compound & system & method & remark & energy change from the stoichiometric interface (relative to N2 at 0 K, uncorrected) [eV per N added] \\
\hline
Ru(0001)/w-Al$_{0.67}$Sc$_{0.33}$N(0001)/Ru(0001) junction in short circuit & 8 cation planes thick, ordered alloy with zigzag chains of the rarer cation, hcp Ru strained to fit the film, abrupt single-domain model, with 1 N added for each outermost cation at its top interface, polarized toward the top interface & r²SCAN+rVV10 & not checked against measurements; includes any change in the interface's reconstruction & -1.03 \\
Ru(0001)/w-AlN(0001)/Ru(0001) junction in short circuit & 8 cation planes thick, hcp Ru strained to fit the film, abrupt single-domain model, with 2/3 N added for each outermost cation at its top interface, polarized toward the top interface & PBEsol on r²SCAN+rVV10 geometries & not checked against measurements; includes any change in the interface's reconstruction & -0.91 \\
a shorted capacitor of wurtzite Al0.67Sc0.33N (0001) between Mo(110) electrodes & 8 cation planes thick, ordered alloy with zigzag chains of the rarer cation, bcc Mo strained to fit the film, abrupt single-domain model, with 1/3 N added for each outermost cation at its top interface, polarized toward the top interface & PBEsol with a finer k-mesh on r²SCAN+rVV10 geometries & not checked against measurements; includes any change in the interface's reconstruction & -1.99 \\
a shorted capacitor of wurtzite Al0.67Sc0.33N (0001) between W(110) electrodes & 8 cation planes thick, ordered alloy with zigzag chains of the rarer cation, bcc W strained to fit the film, abrupt single-domain model, with 2/3 N added for each outermost cation at its top interface, polarized toward the top interface & r²SCAN+rVV10 & not checked against measurements; includes any change in the interface's reconstruction & -2.20 \\
zero-bias MIM junction of FE HfO$_{2}$(001) (Pca2_1) with W(110) on both sides & 8 cation planes thick, bcc W strained to fit the film, abrupt single-domain model, polarization counted from cubic fluorite, with 1/2 N added for each outermost cation at its top interface, polarized toward the top interface & PBEsol with a finer k-mesh on r²SCAN+rVV10 geometries & not checked against measurements; includes any change in the interface's reconstruction & -2.05 \\
MFM capacitor at V = 0 (film: Pca21 Hf$_{0.5}$Zr$_{0.5}$O$_{2}$ (001), both electrodes: TaN (111) with Ta termination) & 8 cation planes thick, ordered alloy, rock-salt TaN strained to fit the film, abrupt single-domain model, polarization counted from cubic fluorite, with 1/2 N added for each outermost cation at its top interface, polarized toward the top interface & spin-polarized r²SCAN+rVV10 on geometries relaxed without spin & not checked against measurements; an electrode reconstructed; the film became distorted at an interface; an electrode reconstructed in the reference capacitor; includes any change in the interface's reconstruction & -3.29 \\